compound & symmetry & system & functional & remark & highest Γ-point phonon frequency [cm⁻¹] \\
\hline
InGaSe2 & P3m1 & at 1.5 GPa & rVV10 & without LO-TO splitting & 257 \\